Relaxed structures from a DFT study of interstitial Li at the C core of the basal 90° Shockley partial in SiC (P63mc)

They can include metastable forms and reference structures, such as a clean host or a free molecule. Learned potentials proposed many of the starting structures, and made any amorphous part.

The defect in the dipole's cell (C448LiSi448, net moment 1 μB), relaxed in r2SCAN:
897
Lattice="19.5304 -20.1947 -1.4829 17.7455 20.1947 1.5496 0 0 12.3107" pbc="T T T"
C 7.011 -2.982 -0.085
Si 5.331 -2.26 -0.103
C 19.106 -17.97 -0.027
Si 20.899 -17.345 -0.031
C 20.984 -15.45 -0.008
C 15.691 -15.425 -0.006
Si 17.461 -14.802 -0.003
Si 22.77 -14.824 -0.003
C 17.5 -12.908 0.016
C 22.814 -12.919 0.023
Si 15.735 -12.278 0.018
Si 21.038 -12.284 0.022
Si 26.375 -12.295 0.045
C 10.429 -10.418 0.026
C 15.736 -10.397 0.035
C 21.051 -10.39 0.04
Si 13.962 -9.783 0.035
Si 19.27 -9.759 0.041
Si 24.615 -9.738 0.048
C 8.648 -7.954 0.006
Si 10.42 -7.362 0.038
C 31.815 -5.314 0.032
Si 6.934 -4.858 -0.033
Si 28.18 -4.561 0.04
C 33.742 -2.811 0.001
C 28.171 -2.593 0.014
Si 31.971 -2.144 -0.007
C 26.397 -10.387 0.051
C 13.941 -7.902 0.052
C 19.249 -7.863 0.059
C 24.615 -7.826 0.061
C 29.973 -7.819 0.052
Si 15.696 -7.261 0.06
Si 21.021 -7.228 0.063
Si 26.399 -7.167 0.062
C 10.412 -5.51 0.062
C 15.644 -5.376 0.084
C 20.966 -5.338 0.081
C 26.384 -5.251 0.074
Si 12.139 -4.825 0.084
Si 17.392 -4.729 0.087
Si 22.737 -4.688 0.086
C 12.083 -2.936 0.131
C 17.276 -2.836 0.108
C 22.616 -2.798 0.108
Si 15.484 -2.224 0.12
Si 20.792 -2.186 0.106
Si 26.217 -2.062 0.112
C 15.255 -0.337 0.147
C 20.565 -0.304 0.121
Si 18.768 0.321 0.118
Si 10.32 -2.415 0.155
C 25.813 -0.221 0.237
Si 13.436 0.264 0.191
Si 24.036 0.365 0.158
C 9.896 -0.574 0.452
C 8.306 -0.561 1.099
C 4.438 -2.878 1.448
Si 7.889 -2.399 1.441
C 2.933 -0.319 1.415
C 29.642 -0.19 1.375
Si 4.755 0.289 1.366
C 4.938 2.184 1.431
Si 6.768 2.766 1.44
Si 18.244 -17.333 1.514
C 23.653 -15.47 1.533
C 18.33 -15.441 1.533
Si 14.832 -14.779 1.536
Si 20.107 -14.811 1.535
Si 7.767 -7.355 1.538
C 7.78 -5.497 1.521
C 31.005 -2.757 1.542
Si 2.713 -2.216 1.453
Si 34.672 -2.183 1.535
Si 29.211 -2.036 1.521
C 34.889 -0.291 1.506
Si 36.686 0.333 1.51
Si 31.417 0.384 1.464
C 31.591 2.275 1.516
Si 33.359 2.88 1.524
Si 28.166 3.011 1.536
C 6.802 4.679 1.494
C 28.179 4.866 1.55
Si 29.948 5.445 1.548
Si 10.43 10.451 1.544
C 15.801 12.311 1.532
C 21.1 12.282 1.534
Si 17.586 12.933 1.529
Si 22.872 12.883 1.535
Si 12.243 12.983 1.53
C 17.646 14.824 1.508
C 22.909 14.762 1.511
Si 14.101 15.489 1.508
Si 19.436 15.451 1.502
C 19.557 17.349 1.472
Si 17.812 17.996 1.475
C 14.858 -12.895 1.554
C 20.151 -12.912 1.557
C 25.486 -12.941 1.577
Si 13.09 -12.276 1.556
Si 18.381 -12.283 1.558
Si 23.707 -12.289 1.568
C 13.088 -10.408 1.571
C 18.388 -10.394 1.576
C 23.724 -10.386 1.582
Si 11.313 -9.811 1.568
Si 16.612 -9.766 1.578
Si 21.939 -9.751 1.583
Si 27.289 -9.735 1.594
C 11.302 -7.947 1.578
C 16.587 -7.876 1.596
C 21.927 -7.849 1.599
C 27.296 -7.813 1.598
Si 13.054 -7.303 1.593
Si 18.351 -7.243 1.601
Si 23.705 -7.203 1.603
Si 29.079 -7.158 1.59
C 13.019 -5.426 1.619
C 18.294 -5.356 1.621
C 23.664 -5.308 1.619
C 29.094 -5.23 1.58
Si 9.542 -4.923 1.602
Si 14.753 -4.757 1.627
Si 20.053 -4.713 1.624
Si 30.926 -4.652 1.569
Si 25.445 -4.637 1.621
C 19.931 -2.821 1.644
C 25.346 -2.744 1.649
Si 18.126 -2.203 1.648
C 15.938 2.201 1.646
C 21.245 2.229 1.634
C 26.429 2.386 1.624
Si 17.706 2.836 1.633
Si 22.989 2.872 1.63
Li 10.447 3.984 1.592
C 12.237 4.675 1.605
C 17.614 4.726 1.606
C 22.92 4.759 1.603
Si 8.563 5.339 1.558
Si 14.034 5.336 1.601
Si 19.384 5.364 1.601
Si 24.667 5.424 1.592
C 8.63 7.24 1.554
C 13.991 7.24 1.577
C 19.339 7.257 1.58
C 24.643 7.298 1.577
C 29.955 7.318 1.565
Si 12.213 7.882 1.569
Si 17.562 7.881 1.576
Si 22.871 7.89 1.577
Si 28.179 7.915 1.567
C 12.208 9.785 1.551
C 17.551 9.771 1.556
C 22.857 9.764 1.561
Si 15.779 10.411 1.551
Si 21.091 10.395 1.555
Si 26.398 10.375 1.566
C 9.557 -3.089 1.666
C 14.651 -2.861 1.658
Si 12.869 -2.269 1.679
Si 23.484 -2.151 1.65
C 17.914 -0.317 1.66
C 23.2 -0.278 1.688
Si 16.109 0.305 1.677
Si 21.412 0.336 1.662
C 10.504 2.073 1.654
Si 12.374 2.72 1.65
C 12.578 -0.377 1.763
Si 26.632 0.529 1.813
Si 10.709 0.165 1.895
Si 7.479 0.191 2.748
C 5.617 -0.364 2.876
Si 28.818 0.54 2.884
Si 20.899 -17.345 3.047
Si 6.934 -4.857 3.045
C 7.011 -2.981 2.994
Si 5.331 -2.26 2.975
C 32.251 -0.262 3.013
Si 2.072 0.32 2.964
Si 34.04 0.349 3.042
C 7.67 2.094 2.974
C 2.242 2.213 2.986
Si 4.05 2.827 2.979
Si 5.916 5.34 3.04
C 14.978 14.842 3.049
C 20.29 14.806 3.046
Si 22.07 15.418 3.041
Si 16.78 15.467 3.044
C 16.9 17.363 3.02
C 19.106 -17.97 3.05
C 20.984 -15.45 3.07
C 15.691 -15.425 3.072
Si 17.461 -14.802 3.075
Si 22.771 -14.824 3.077
C 17.5 -12.908 3.094
C 22.814 -12.919 3.101
Si 15.735 -12.278 3.096
Si 21.039 -12.284 3.1
Si 26.385 -12.306 3.124
C 10.429 -10.418 3.104
C 15.736 -10.397 3.113
C 21.051 -10.39 3.117
C 26.399 -10.392 3.128
Si 13.962 -9.783 3.113
Si 19.27 -9.759 3.119
Si 24.617 -9.741 3.126
C 8.648 -7.954 3.083
C 13.941 -7.902 3.13
C 19.249 -7.863 3.137
C 24.616 -7.827 3.139
C 29.974 -7.819 3.13
Si 10.42 -7.362 3.116
Si 15.696 -7.262 3.138
Si 21.021 -7.228 3.141
Si 26.399 -7.167 3.14
C 10.412 -5.51 3.139
C 31.815 -5.314 3.11
Si 28.18 -4.561 3.118
C 33.742 -2.811 3.079
C 28.171 -2.593 3.092
Si 31.971 -2.144 3.07
C 34.21 2.24 3.061
C 29.01 2.396 3.058
Si 30.765 2.938 3.06
C 9.524 4.63 3.126
C 14.935 4.709 3.147
C 20.275 4.737 3.144
C 25.545 4.828 3.132
C 30.814 4.816 3.083
Si 16.716 5.355 3.141
Si 22.034 5.379 3.139
Si 27.302 5.459 3.097
C 11.315 7.243 3.116
C 16.672 7.252 3.118
C 21.996 7.266 3.119
C 27.295 7.324 3.104
Si 9.527 7.883 3.1
Si 14.89 7.878 3.115
Si 20.223 7.882 3.116
Si 25.521 7.907 3.113
C 9.537 9.796 3.083
C 14.883 9.774 3.093
C 20.208 9.767 3.097
C 25.511 9.77 3.106
Si 13.108 10.426 3.088
Si 18.441 10.404 3.092
Si 23.739 10.382 3.098
C 13.128 12.332 3.072
C 18.459 12.299 3.071
C 23.74 12.257 3.079
Si 14.922 12.949 3.068
Si 20.235 12.917 3.069
C 15.644 -5.376 3.161
C 20.966 -5.338 3.159
C 26.384 -5.252 3.151
Si 12.139 -4.825 3.162
Si 17.392 -4.729 3.164
Si 22.737 -4.688 3.163
C 12.084 -2.936 3.209
C 17.276 -2.836 3.186
C 22.616 -2.798 3.186
Si 10.32 -2.416 3.234
Si 15.484 -2.224 3.199
Si 20.792 -2.186 3.184
Si 26.217 -2.062 3.19
C 15.255 -0.337 3.226
C 20.565 -0.303 3.199
Si 18.768 0.321 3.196
Si 24.036 0.365 3.236
C 13.258 2.161 3.209
C 18.603 2.215 3.176
C 23.863 2.258 3.173
Si 9.507 2.627 3.197
Si 15.035 2.817 3.185
Si 20.359 2.85 3.169
Si 25.572 2.96 3.161
Si 11.355 5.353 3.191
C 25.813 -0.221 3.315
Si 13.435 0.263 3.279
C 9.897 -0.576 3.532
C 8.309 -0.561 4.177
Si 4.755 0.29 4.446
C 4.438 -2.877 4.526
Si 7.889 -2.398 4.52
Si 2.713 -2.216 4.531
C 2.933 -0.319 4.493
C 29.642 -0.19 4.453
Si 31.417 0.384 4.542
C 4.934 2.183 4.51
Si 6.763 2.768 4.524
C 19.557 17.349 4.549
C 18.012 19.892 4.53
Si 18.244 -17.333 4.592
C 23.657 -15.47 4.61
C 18.33 -15.441 4.61
Si 14.832 -14.779 4.614
Si 20.108 -14.811 4.613
C 14.858 -12.895 4.632
C 20.151 -12.912 4.634
Si 13.09 -12.276 4.634
Si 18.381 -12.283 4.636
Si 23.709 -12.29 4.645
C 13.088 -10.408 4.648
Si 11.313 -9.812 4.645
Si 7.767 -7.355 4.616
C 7.78 -5.497 4.599
Si 30.926 -4.652 4.646
C 31.004 -2.757 4.62
Si 34.672 -2.183 4.612
Si 29.211 -2.036 4.599
C 34.889 -0.291 4.584
Si 36.686 0.333 4.588
C 31.591 2.275 4.593
Si 33.359 2.88 4.602
Si 28.166 3.011 4.613
C 6.818 4.678 4.571
C 28.179 4.866 4.628
Si 8.619 5.294 4.648
Si 29.948 5.445 4.626
C 8.636 7.222 4.632
C 29.954 7.318 4.642
Si 28.179 7.915 4.645
C 12.208 9.788 4.631
C 17.551 9.771 4.634
C 22.857 9.764 4.639
Si 15.78 10.411 4.629
Si 21.091 10.395 4.633
Si 26.398 10.375 4.644
Si 10.43 10.451 4.623
C 15.801 12.311 4.609
C 21.1 12.282 4.612
Si 17.586 12.933 4.606
Si 22.872 12.883 4.613
Si 12.243 12.983 4.608
C 17.646 14.824 4.586
C 22.909 14.762 4.589
Si 14.101 15.489 4.585
Si 19.436 15.451 4.58
Si 17.812 17.996 4.553
C 25.488 -12.942 4.654
C 18.388 -10.394 4.654
C 23.725 -10.387 4.66
Si 16.612 -9.766 4.656
Si 21.94 -9.751 4.66
Si 27.29 -9.738 4.671
C 11.302 -7.947 4.655
C 16.587 -7.876 4.674
C 21.927 -7.849 4.677
C 27.296 -7.814 4.676
Si 13.054 -7.303 4.671
Si 18.351 -7.243 4.679
Si 23.706 -7.204 4.68
Si 29.079 -7.159 4.668
C 13.019 -5.426 4.697
C 18.293 -5.355 4.699
C 23.664 -5.309 4.697
C 29.094 -5.23 4.658
Si 9.542 -4.923 4.68
Si 14.753 -4.756 4.705
Si 20.053 -4.713 4.702
Si 25.445 -4.637 4.699
C 9.557 -3.09 4.744
C 14.651 -2.862 4.736
C 19.931 -2.821 4.722
C 25.346 -2.744 4.727
Si 18.126 -2.203 4.726
Si 23.484 -2.151 4.728
C 17.915 -0.317 4.738
Si 21.412 0.336 4.739
C 10.51 2.073 4.74
C 15.94 2.201 4.726
C 21.245 2.229 4.712
C 26.429 2.386 4.702
Si 12.307 2.766 4.729
Si 17.707 2.836 4.712
Si 22.989 2.872 4.708
C 12.247 4.675 4.696
C 17.615 4.726 4.684
C 22.92 4.759 4.681
Si 14.035 5.337 4.686
Si 19.384 5.364 4.679
Si 24.667 5.424 4.67
C 13.994 7.243 4.656
C 19.34 7.258 4.658
C 24.643 7.298 4.655
Si 12.212 7.885 4.657
Si 17.563 7.881 4.654
Si 22.871 7.89 4.654
Si 12.869 -2.269 4.759
C 12.577 -0.382 4.842
C 23.2 -0.278 4.765
Si 16.109 0.305 4.756
Si 26.632 0.529 4.89
Si 10.708 0.169 4.978
Si 7.488 0.202 5.826
C 5.621 -0.361 5.954
Si 2.073 0.321 6.042
Si 28.818 0.54 5.962
C 7.684 2.105 6.046
C 19.106 -17.969 6.128
Si 20.898 -17.345 6.125
C 20.984 -15.45 6.148
C 15.691 -15.425 6.149
Si 6.934 -4.857 6.123
C 7.011 -2.982 6.071
Si 5.332 -2.257 6.053
Si 31.971 -2.144 6.148
C 32.251 -0.262 6.09
Si 34.04 0.349 6.12
C 2.242 2.213 6.064
C 34.21 2.24 6.138
C 29.01 2.396 6.135
Si 4.05 2.827 6.058
Si 30.765 2.938 6.138
Si 5.925 5.337 6.114
C 13.129 12.333 6.15
C 18.459 12.299 6.148
Si 14.922 12.949 6.145
Si 20.235 12.917 6.146
C 14.979 14.842 6.127
C 20.29 14.806 6.123
Si 22.07 15.419 6.119
Si 16.78 15.467 6.121
C 16.9 17.363 6.097
Si 17.461 -14.802 6.152
Si 22.773 -14.824 6.153
C 17.5 -12.908 6.172
C 22.815 -12.919 6.178
Si 15.735 -12.278 6.174
Si 21.039 -12.284 6.177
Si 26.387 -12.307 6.2
C 10.429 -10.418 6.181
C 15.736 -10.397 6.191
C 21.052 -10.39 6.195
C 26.399 -10.393 6.206
Si 13.962 -9.783 6.191
Si 19.271 -9.759 6.197
Si 24.618 -9.741 6.203
C 8.648 -7.954 6.161
C 13.941 -7.902 6.208
C 19.25 -7.863 6.215
C 24.616 -7.827 6.216
C 29.974 -7.82 6.208
Si 10.42 -7.362 6.194
Si 15.696 -7.261 6.216
Si 21.021 -7.228 6.218
Si 26.399 -7.168 6.218
C 10.412 -5.511 6.217
C 15.643 -5.376 6.239
C 20.966 -5.338 6.237
C 26.384 -5.252 6.229
C 31.815 -5.314 6.187
Si 12.139 -4.825 6.24
Si 17.392 -4.729 6.242
Si 22.737 -4.689 6.241
Si 28.18 -4.561 6.195
C 33.742 -2.811 6.157
C 28.171 -2.593 6.169
Si 9.54 2.691 6.227
Si 20.359 2.85 6.247
Si 25.572 2.96 6.239
C 9.529 4.627 6.196
C 14.94 4.71 6.226
C 20.275 4.737 6.222
C 25.545 4.828 6.21
C 30.814 4.816 6.161
Si 11.322 5.304 6.22
Si 16.717 5.355 6.22
Si 22.034 5.379 6.216
Si 27.302 5.459 6.175
C 11.312 7.225 6.188
C 16.673 7.253 6.196
C 21.996 7.266 6.196
C 27.295 7.324 6.182
Si 9.531 7.875 6.174
Si 14.891 7.878 6.193
Si 20.223 7.882 6.193
Si 25.521 7.907 6.19
C 9.537 9.793 6.161
C 14.884 9.775 6.171
C 20.208 9.767 6.175
C 25.511 9.77 6.183
Si 13.109 10.427 6.167
Si 18.441 10.404 6.169
Si 23.739 10.382 6.175
C 23.74 12.257 6.157
C 12.083 -2.937 6.287
C 17.275 -2.836 6.264
C 22.616 -2.798 6.264
Si 10.32 -2.416 6.313
Si 15.482 -2.222 6.276
Si 20.792 -2.186 6.262
Si 26.217 -2.062 6.267
C 15.252 -0.334 6.303
C 20.565 -0.303 6.276
Si 18.768 0.321 6.274
Si 24.036 0.364 6.313
C 13.245 2.17 6.275
C 18.604 2.215 6.254
C 23.863 2.258 6.251
Si 15.024 2.818 6.259
C 25.813 -0.221 6.392
Si 13.43 0.274 6.353
C 9.897 -0.58 6.609
C 8.309 -0.562 7.254
C 29.642 -0.19 7.53
Si 4.757 0.291 7.522
C 4.439 -2.877 7.603
Si 7.889 -2.397 7.596
Si 2.714 -2.215 7.608
C 2.934 -0.318 7.57
Si 31.417 0.384 7.619
C 4.938 2.184 7.586
Si 6.772 2.769 7.593
C 6.82 4.678 7.649
C 19.557 17.349 7.627
Si 17.812 17.996 7.631
C 18.012 19.892 7.608
Si 18.244 -17.333 7.67
C 23.657 -15.47 7.688
C 18.33 -15.441 7.688
Si 14.832 -14.779 7.692
Si 20.108 -14.811 7.69
C 14.858 -12.895 7.71
C 20.151 -12.912 7.712
C 25.488 -12.943 7.732
Si 13.09 -12.276 7.711
Si 18.381 -12.283 7.714
Si 23.709 -12.29 7.722
C 13.088 -10.408 7.726
C 18.388 -10.394 7.732
C 23.725 -10.387 7.738
Si 11.313 -9.812 7.723
Si 16.612 -9.766 7.733
Si 21.94 -9.751 7.738
Si 27.29 -9.738 7.748
C 11.302 -7.948 7.733
Si 7.767 -7.356 7.693
Si 13.054 -7.303 7.748
Si 29.079 -7.159 7.745
C 7.779 -5.498 7.676
C 29.094 -5.23 7.735
Si 30.926 -4.652 7.724
C 31.004 -2.757 7.698
Si 34.672 -2.183 7.69
Si 29.211 -2.036 7.677
C 34.888 -0.291 7.662
Si 36.685 0.333 7.665
C 31.591 2.275 7.671
Si 33.359 2.88 7.68
Si 28.166 3.011 7.691
C 28.179 4.866 7.705
Si 8.622 5.293 7.715
Si 24.667 5.425 7.747
Si 29.948 5.445 7.704
C 8.636 7.223 7.71
C 13.993 7.242 7.733
C 19.34 7.258 7.735
C 24.643 7.298 7.732
C 29.954 7.318 7.72
Si 12.208 7.874 7.724
Si 17.563 7.881 7.732
Si 22.871 7.89 7.732
Si 28.179 7.915 7.722
C 12.208 9.783 7.706
C 17.552 9.771 7.712
C 22.857 9.764 7.717
Si 10.43 10.448 7.699
Si 15.78 10.412 7.706
Si 21.091 10.395 7.71
Si 26.398 10.375 7.721
C 15.802 12.311 7.687
C 21.1 12.282 7.689
Si 17.586 12.933 7.684
Si 22.872 12.883 7.69
Si 12.243 12.983 7.686
C 17.646 14.825 7.663
C 22.909 14.762 7.667
Si 14.101 15.489 7.663
Si 19.436 15.451 7.657
C 16.587 -7.876 7.752
C 21.927 -7.849 7.754
C 27.296 -7.814 7.754
Si 18.351 -7.243 7.756
Si 23.706 -7.204 7.758
C 13.019 -5.427 7.774
C 18.293 -5.355 7.777
C 23.664 -5.309 7.774
Si 9.542 -4.924 7.757
Si 14.752 -4.756 7.782
Si 20.053 -4.713 7.78
Si 25.445 -4.637 7.776
C 9.556 -3.092 7.821
C 14.65 -2.861 7.813
C 19.93 -2.821 7.799
C 25.346 -2.744 7.805
Si 12.869 -2.265 7.835
Si 18.126 -2.202 7.803
Si 23.484 -2.151 7.806
C 17.914 -0.316 7.815
C 23.2 -0.278 7.843
Si 16.107 0.306 7.832
Si 21.412 0.337 7.817
C 10.51 2.083 7.801
C 15.937 2.201 7.801
C 21.246 2.229 7.789
C 26.429 2.386 7.779
Si 12.305 2.769 7.801
Si 17.704 2.836 7.789
Si 22.989 2.873 7.786
C 12.239 4.673 7.758
C 17.617 4.726 7.762
C 22.92 4.759 7.758
Si 14.026 5.336 7.756
Si 19.384 5.364 7.757
C 12.576 -0.379 7.917
Si 10.706 0.179 8.047
Si 26.632 0.529 7.968
Si 7.489 0.202 8.901
C 5.621 -0.361 9.031
Si 28.818 0.54 9.04
C 7.011 -2.982 9.148
Si 5.332 -2.257 9.13
Si 2.072 0.32 9.118
C 7.684 2.104 9.121
C 2.242 2.213 9.14
Si 4.05 2.827 9.132
C 19.106 -17.97 9.206
Si 20.899 -17.345 9.202
C 20.984 -15.45 9.225
C 15.691 -15.425 9.227
Si 17.461 -14.802 9.23
Si 22.771 -14.824 9.229
C 17.5 -12.908 9.249
C 8.648 -7.954 9.238
Si 6.934 -4.858 9.2
C 33.742 -2.811 9.234
C 28.171 -2.593 9.247
Si 31.971 -2.144 9.226
C 32.251 -0.262 9.168
Si 34.04 0.349 9.197
C 34.21 2.24 9.216
C 29.01 2.396 9.213
Si 30.765 2.938 9.215
C 30.814 4.816 9.238
Si 5.925 5.337 9.188
Si 9.531 7.875 9.247
C 9.537 9.793 9.238
C 14.884 9.775 9.248
Si 13.109 10.427 9.24
Si 18.441 10.404 9.247
C 13.129 12.333 9.226
C 18.459 12.299 9.226
C 23.739 12.257 9.234
Si 14.922 12.949 9.223
Si 20.235 12.917 9.224
C 14.979 14.842 9.205
C 20.29 14.806 9.201
Si 22.07 15.419 9.197
Si 16.78 15.467 9.199
C 16.9 17.363 9.175
C 22.814 -12.919 9.255
Si 15.735 -12.278 9.251
Si 21.039 -12.284 9.255
Si 26.384 -12.306 9.277
C 10.429 -10.418 9.259
C 15.736 -10.397 9.268
C 21.051 -10.39 9.273
C 26.399 -10.392 9.284
Si 13.962 -9.783 9.269
Si 19.27 -9.759 9.274
Si 24.617 -9.741 9.28
C 13.941 -7.902 9.285
C 19.249 -7.863 9.292
C 24.616 -7.827 9.294
C 29.973 -7.819 9.285
Si 10.42 -7.362 9.271
Si 15.696 -7.261 9.293
Si 21.021 -7.228 9.296
Si 26.399 -7.167 9.295
C 10.412 -5.511 9.295
C 15.643 -5.376 9.317
C 20.966 -5.338 9.314
C 26.384 -5.251 9.307
C 31.815 -5.314 9.265
Si 12.139 -4.825 9.317
Si 17.392 -4.729 9.32
Si 22.737 -4.688 9.319
Si 28.18 -4.561 9.273
C 17.275 -2.836 9.341
C 22.616 -2.798 9.341
Si 20.792 -2.186 9.339
Si 26.217 -2.062 9.345
C 18.603 2.215 9.33
C 23.863 2.258 9.329
Si 9.539 2.692 9.281
Si 15.024 2.818 9.334
Si 20.359 2.85 9.324
Si 25.572 2.96 9.317
C 9.529 4.628 9.273
C 14.94 4.71 9.299
C 20.275 4.737 9.3
C 25.545 4.828 9.287
Si 11.322 5.304 9.277
Si 16.717 5.355 9.295
Si 22.034 5.379 9.294
Si 27.302 5.459 9.253
C 11.311 7.225 9.264
C 16.673 7.253 9.273
C 21.996 7.266 9.274
C 27.295 7.324 9.26
Si 14.891 7.878 9.266
Si 20.223 7.882 9.271
Si 25.521 7.907 9.268
C 20.208 9.767 9.252
C 25.511 9.77 9.261
Si 23.739 10.382 9.253
C 12.083 -2.937 9.363
Si 10.319 -2.416 9.387
Si 15.482 -2.222 9.353
C 15.252 -0.334 9.38
C 20.565 -0.303 9.354
Si 13.43 0.275 9.427
Si 18.768 0.321 9.351
Si 24.036 0.365 9.391
C 13.244 2.171 9.353
C 25.813 -0.221 9.47
C 9.895 -0.581 9.683
C 8.307 -0.563 10.332
C 2.933 -0.319 10.648
C 29.642 -0.19 10.608
Si 4.755 0.29 10.597
Si 18.244 -17.333 10.747
C 4.438 -2.878 10.681
Si 7.889 -2.399 10.673
Si 2.713 -2.216 10.685
C 34.889 -0.291 10.739
Si 36.686 0.333 10.743
Si 31.417 0.384 10.697
C 4.935 2.183 10.662
C 31.591 2.275 10.749
Si 6.764 2.767 10.661
C 6.819 4.677 10.728
C 17.646 14.824 10.741
C 22.909 14.761 10.744
Si 14.101 15.489 10.741
Si 19.436 15.451 10.735
C 19.557 17.349 10.704
Si 17.812 17.996 10.708
C 18.012 19.892 10.685
C 23.653 -15.47 10.764
C 18.33 -15.441 10.765
Si 14.832 -14.779 10.769
Si 20.107 -14.811 10.768
C 14.858 -12.895 10.787
C 20.151 -12.912 10.789
C 25.486 -12.941 10.809
Si 13.09 -12.276 10.789
Si 18.381 -12.283 10.791
Si 23.707 -12.289 10.8
C 13.088 -10.408 10.804
C 18.388 -10.394 10.809
C 23.724 -10.386 10.815
Si 11.313 -9.812 10.801
Si 16.612 -9.766 10.811
Si 21.939 -9.751 10.815
Si 27.288 -9.735 10.825
C 11.302 -7.947 10.811
C 16.587 -7.876 10.829
C 21.927 -7.849 10.832
C 27.296 -7.813 10.831
Si 7.767 -7.356 10.771
Si 13.054 -7.303 10.826
Si 18.351 -7.243 10.834
Si 23.705 -7.203 10.835
Si 29.079 -7.158 10.823
C 7.78 -5.497 10.754
C 29.094 -5.23 10.813
Si 9.542 -4.923 10.835
Si 30.926 -4.652 10.802
C 31.005 -2.757 10.775
Si 34.672 -2.183 10.768
Si 29.211 -2.036 10.754
Si 33.359 2.88 10.757
Si 28.166 3.011 10.769
C 12.247 4.675 10.821
C 17.615 4.726 10.839
C 22.92 4.759 10.836
C 28.179 4.866 10.783
Si 8.618 5.295 10.783
Si 14.035 5.338 10.827
Si 19.384 5.364 10.835
Si 24.667 5.424 10.825
Si 29.948 5.445 10.781
C 8.636 7.222 10.787
C 13.993 7.243 10.809
C 19.34 7.258 10.813
C 24.643 7.298 10.81
C 29.955 7.318 10.798
Si 12.212 7.884 10.791
Si 17.563 7.881 10.809
Si 22.871 7.89 10.81
Si 28.179 7.915 10.8
C 12.208 9.788 10.782
C 17.551 9.771 10.789
C 22.857 9.764 10.794
Si 15.78 10.411 10.784
Si 21.091 10.395 10.788
Si 26.398 10.375 10.799
Si 10.43 10.451 10.775
C 15.801 12.311 10.765
C 21.1 12.282 10.767
Si 17.586 12.933 10.762
Si 22.872 12.883 10.768
Si 12.243 12.983 10.763
C 13.019 -5.426 10.852
C 18.293 -5.355 10.854
C 23.664 -5.308 10.852
Si 14.753 -4.756 10.86
Si 20.053 -4.713 10.857
Si 25.445 -4.637 10.854
C 9.557 -3.09 10.899
C 14.651 -2.861 10.891
C 19.931 -2.821 10.877
C 25.346 -2.744 10.882
Si 12.869 -2.268 10.911
Si 18.126 -2.203 10.88
Si 23.484 -2.151 10.883
C 17.914 -0.317 10.893
C 23.2 -0.278 10.921
Si 16.109 0.305 10.908
Si 21.412 0.336 10.895
C 10.511 2.074 10.864
C 15.94 2.201 10.876
C 21.245 2.229 10.867
C 26.429 2.386 10.857
Si 12.306 2.767 10.874
Si 17.706 2.836 10.865
Si 22.989 2.872 10.863
C 12.577 -0.381 10.993
Si 26.632 0.529 11.046
Si 10.71 0.169 11.118
Si 7.479 0.188 11.976
C 5.616 -0.364 12.108
Si 28.818 0.54 12.117
C 32.251 -0.262 12.246
Si 2.072 0.32 12.196
C 7.665 2.093 12.193
C 2.242 2.213 12.219
Si 4.051 2.827 12.21
Si 34.04 0.349 12.275
C 34.21 2.24 12.294
C 29.01 2.396 12.291
Si 9.496 2.632 12.309
Si 30.765 2.938 12.293
C 9.523 4.631 12.348
C 30.814 4.816 12.316
Si 5.916 5.339 12.262
Si 11.354 5.355 12.307
Si 27.302 5.459 12.33
C 11.314 7.244 12.337
C 27.295 7.324 12.337
Si 9.526 7.884 12.321
Si 14.89 7.878 12.345
Si 20.223 7.882 12.349
Si 25.521 7.907 12.346
C 9.537 9.796 12.315
C 14.883 9.774 12.326
C 20.208 9.766 12.33
C 25.511 9.77 12.339
Si 13.108 10.426 12.319
Si 18.441 10.404 12.325
Si 23.739 10.382 12.331
C 13.128 12.332 12.305
C 18.459 12.299 12.304
C 23.739 12.257 12.312
Si 14.922 12.949 12.301
Si 20.235 12.917 12.302
C 14.978 14.842 12.282
C 20.29 14.806 12.279
Si 22.07 15.419 12.274
Si 16.78 15.467 12.277
C 16.9 17.363 12.253
C 13.257 2.161 12.42
C 18.603 2.215 12.408
C 23.863 2.258 12.406
Si 15.034 2.816 12.409
Si 20.359 2.85 12.402
Si 25.572 2.96 12.394
C 14.934 4.709 12.378
C 20.275 4.737 12.377
C 25.545 4.828 12.365
Si 16.716 5.355 12.374
Si 22.034 5.379 12.372
C 16.671 7.252 12.351
C 21.996 7.266 12.352
C 18.012 19.892 13.763
